At the unimolecular rate theory on ωB97M-V//PBE0-D3(BJ) level, gaseous Al(C2H5)F2 (10 Pa in 100 Pa of N2) (remark: this method missed its lab check on main-group rates) shows a log10 of the total one-step unimolecular decomposition rate in s⁻¹ (100 °C) of -11.3, a log10 of the total one-step unimolecular decomposition rate in s⁻¹ (200 °C) of -6.3, a log10 of the total one-step unimolecular decomposition rate in s⁻¹ (300 °C) of -3.0, a log10 of the total one-step unimolecular decomposition rate in s⁻¹ (400 °C) of -0.6 and a temperature at which the total one-step unimolecular decomposition rate reaches 0.01 s⁻¹ of 340 °C.